First-principles data

[strained cells' levels (r2SCAN, without spin-orbit coupling)] MgHg3As16 (P1), temperature: 600, bands: hse06, carriers: holes, doping: 19: deformation potential E_def of the valence band = 2.5 eV
[strained cells' levels (r2SCAN, without spin-orbit coupling)] cubic Ag3Sn2Si3P6 (I-43m), temperature: 900, bands: hse06, carriers: holes, doping: 19: deformation potential E_def of the valence band = 3.6 eV
[strained cells' levels (r2SCAN, without spin-orbit coupling)] Li2HfTiIr2GeSi (R3m), temperature: 900, bands: hse06, carriers: holes, doping: 19: deformation potential E_def of the valence band = 1.6 eV
[strained cells' levels (r2SCAN, without spin-orbit coupling)] Pb2S5 (C2), temperature: 300, bands: hse06, carriers: holes, doping: 19: deformation potential E_def of the valence band = 3.3 eV
[strained cells' levels (r2SCAN, without spin-orbit coupling)] rhombohedral Ca3Bi2Te6 (R-3m): deformation potential E_def of the valence band = 3.9 eV
[strained cells' levels (r2SCAN, without spin-orbit coupling)] tetragonal Hg3ZnS4 (I-42m), temperature: 600, bands: hse06, carriers: holes, doping: 19: deformation potential E_def of the valence band = 2.9 eV
[strained cells' levels (r2SCAN, without spin-orbit coupling)] RuP4 (P21/c), temperature: 600, bands: hse06, carriers: holes, doping: 19: deformation potential E_def of the valence band = 2.0 eV
[strained cells' levels (r2SCAN, without spin-orbit coupling)] orthorhombic Ba2ZnSe3 (Pnma), temperature: 300, bands: hse06, carriers: holes, doping: 19: deformation potential E_def of the valence band = 0.8 eV